Simulation summary

Crystal & Space group & System & Functional & Result \\
\hline
4H-NbSe2 & P-6m2 & Si substituting for Se (site 4 of 4), 12.5% Si & GFN1-xTB (tight binding) & electronic DOS in a window of about ±0.4 eV centered on the Fermi energy 1.036 states/eV per atom \\
CsNiBr3 & P63/mmc & neutral H interstitial, 30-atom cell, from the pure elements & r2SCAN & ΔE_f 1.1 eV \\